DFT results

C incorporated in Si(001) at ε = +3% under Bi exposure with Δμ(Bi) = −0.2 eV by r2SCAN => surface energy γ 0.622 J/m2, clearing chemical potential -1.07 eV, absolute chemical potential offset from the nearest phase boundary 0.68 eV, segregation energy E_seg -0.0575 eV